CaS (100) covered by Zr (10-11), fit 2 by r2SCAN+rVV10 => minimum atom–atom distance between film and substrate 2.60 angstrom, interface dipole potential 1.34 eV
cubic PbTiO3 (100) covered by MnPd (001) by r2SCAN+rVV10 => minimum atom–atom distance between film and substrate 1.96 angstrom, interface dipole potential 0.745 eV
ZnSe (100) covered by cubic C (100) by r2SCAN+rVV10 => minimum atom–atom distance between film and substrate 1.91 angstrom
CaPdF6 (01-12) covered by YCo5 (10-10) by r2SCAN+rVV10 => minimum atom–atom distance between film and substrate 1.99 angstrom, interface dipole potential -3.24 eV